DFT results

Compound, Symmetry, Case, expt., Functional, Remark, Result
Bi3GaAl2Cd3Te3, #8, -, -, hybrid DFT (HSE06), -, cell volume per atom 34 Å3/atom
BaTa2O6, P-31m, -, BaTa2O6 (orthorhombic): band gap = 4.1 eV, hybrid DFT (HSE06), -, calculated E_gap 6.0 eV
Ti2N2O(010) slab, #36, film thickness 12.0 Å, -, DFT (PBEsol), -, VBM depth below vacuum 4.7 eV
AlMnCa2O5, #46, "O-site N (N_{O}) (next to 2 Al), substitution level 1/20", -, DFT (r2SCAN), -, "near-Fermi-level density of states (DOS, window half-width ≈ 0.4 eV) 0.075 states/eV per atom; spin polarization P close to the Fermi level 99.94 %; cell spin magnetic moment 15 Bohr magnetons; largest on-site spin moment 3.337 Bohr magnetons"
Mo6TaTi2(010) slab, #12, film thickness 13.2 Å, -, DFT (r2SCAN), -, mean nearest-neighbour distance 2.651 angstrom; film thickness t from the outermost nuclear positions 10.95 angstrom; minimum atomic pair distance r_min 2.625 angstrom
Ti3NbO8, #25, "O-site Cl (Cl_{O}) (site 2 of 6), substitution level 1/16", -, DFT (r2SCAN), -, unit-cell parameter a 3.894 angstrom; unit-cell edge length b 6.139 angstrom; lattice constant c 8.541 angstrom; average distance from the dopant site to its 2 nearest neighbors 2.441 angstrom; volume change per atom -2.407 %
BaMg2Zn2Ge2, R-3m, "(11-20) surface, 11.2 Å film", -, DFT (r2SCAN), -, mean nearest-neighbour distance 2.743 angstrom; film thickness t from the outermost nuclear positions 9.374 angstrom; minimum atomic pair distance r_min 2.511 angstrom
Ca2MgPt4Al3, P-4m2, "Pb substituting for Mg, 1 in 4", -, vdW-DF2, doubtful: it includes the strain energy of another functional's geometry, substitutional energy 1.8 eV